{"compound": "Sc6Zr2N", "space_group": "C2/c", "method": "r2SCAN meta-GGA", "C46 [GPa]": 0.7}
{"compound": "Ga2Te5", "space_group": "Cc, monoclinic", "method": "r²SCAN+rVV10", "C46 [GPa]": 0.0}
{"compound": "BaAg2CrS4", "space_group": "I222, orthorhombic", "method": "r2SCAN meta-GGA", "C11 [GPa]": 86.2, "C12 [GPa]": 41.6, "C13 [GPa]": 32.8, "C22 [GPa]": 53.1, "C23 [GPa]": 26.8, "C33 [GPa]": 59.9}
{"compound": "Bi(HSeO3)(SeO3)", "space_group": "Cmc21", "method": "r²SCAN+rVV10", "C44 [GPa]": 2.3, "C55 [GPa]": 1.0, "C66 [GPa]": 12.2}
{"compound": "La2HfIn9", "space_group": "P4/mmm, tetragonal", "method": "r2SCAN meta-GGA", "C11 [GPa]": 98.2, "C12 [GPa]": 42.9, "C13 [GPa]": 43.6, "C33 [GPa]": 95.7, "C44 [GPa]": 32.1, "C66 [GPa]": 28.5}
{"compound": "C5H6O4S3", "space_group": "C2/c, monoclinic", "method": "r²SCAN+rVV10", "C46 [GPa]": -3.0}
{"compound": "Sc4Pd2AgIn", "space_group": "R-3m, rhombohedral", "method": "r2SCAN meta-GGA", "C11 [GPa]": 146, "C12 [GPa]": 83.4, "C13 [GPa]": 70.0, "C33 [GPa]": 156, "C44 [GPa]": 31.9, "C14 [GPa]": -6.7}
{"compound": "Fe3B7O14", "space_group": "Cc", "method": "r²SCAN+U", "C46 [GPa]": -9.6}
{"compound": "Ge7Si9", "space_group": "P1, triclinic", "method": "r2SCAN meta-GGA", "C24 [GPa]": -0.1, "C25 [GPa]": 0.0, "C26 [GPa]": -0.1, "C34 [GPa]": -13.3, "C35 [GPa]": 0.0, "C36 [GPa]": 0.0}
{"compound": "Ba6MgIn5", "space_group": "Cmmm", "method": "r2SCAN meta-GGA", "C11 [GPa]": 47.0, "C12 [GPa]": 3.0, "C13 [GPa]": 18.1, "C22 [GPa]": 46.3, "C23 [GPa]": 17.8, "C33 [GPa]": 32.0}
{"compound": "Hf4GeSb7", "space_group": "Pm, monoclinic", "method": "r2SCAN meta-GGA", "C44 [GPa]": 50.8, "C55 [GPa]": 62.7, "C66 [GPa]": 83.9, "C15 [GPa]": -1.6, "C25 [GPa]": -3.6, "C35 [GPa]": 2.9}
{"compound": "La2PdCu", "space_group": "Amm2", "method": "r2SCAN meta-GGA", "C44 [GPa]": 7.7, "C55 [GPa]": 17.5, "C66 [GPa]": 13.1}
{"compound": "BaAl4As2O12", "space_group": "I4/m, tetragonal", "method": "r2SCAN meta-GGA", "C11 [GPa]": 245, "C12 [GPa]": 161, "C13 [GPa]": 97.2, "C33 [GPa]": 429, "C44 [GPa]": 116, "C66 [GPa]": 97.4}
{"compound": "AuAlTe", "space_group": "C2/m, monoclinic", "method": "r²SCAN+rVV10", "C44 [GPa]": 18.9, "C55 [GPa]": 33.3, "C66 [GPa]": 45.9, "C15 [GPa]": 0.9, "C25 [GPa]": 14.7, "C35 [GPa]": -3.4}
{"compound": "C7H8N2O4S", "space_group": "P-1, triclinic", "method": "r²SCAN+rVV10", "C45 [GPa]": 0.6, "C46 [GPa]": 2.3, "C56 [GPa]": 0.6}
{"compound": "Pt2AgSn4", "space_group": "R-3m", "method": "r2SCAN meta-GGA", "C11 [GPa]": 130, "C12 [GPa]": 76.2, "C13 [GPa]": 64.5, "C33 [GPa]": 163, "C44 [GPa]": 26.4, "C14 [GPa]": -6.5}